## bare Cu(111), surface Cu atom (bonded to 9 Cu, and to O of the adsorbate; 0.1 Å above the adsorbate-free surface's top heavy atom; one of 4 alike) beside the adsorbed product of the step O2 → O* + O* (O2 dissociates at its O-O bond), coverage 1.14 per nm²
r²SCAN on r²SCAN+rVV10 geometries results
remark: the product may have lower forms
atoms-in-molecules (AIM) charge on Cu in the ground state: 0.23 e
final-state Bader charge of Cu, including the core-hole charge: 0.71 e